First-principles data

crystal, system, theory, remark, Arrhenius activation energy of the reaction from the adsorbed state at 250 °C [eV], "log10 of the surface reaction rate constant relative to the adsorbed state, k in s⁻¹, T = 250 °C", log10 of the reaction probability at 250 °C
"methylated amorphous SiO2 (a model of SiOCH), with 2.8 Si-CH3 and 1.4 OH per nm²", "reaction OH* + Hthd → thd* + H2O (Hthd = 2,2,6,6-tetramethyl-3,5-heptanedione (enol)), 1.45 nm² cell, gas at 10 Pa", transition-state theory on rev-vdW-DF2//r2SCAN+rVV10, this method missed its lab check on sticking probabilities; a higher saddle may lie on the way; one patch of a glass that a learned potential made; the slab may have a lower form, 1.96, -7.1, -17.3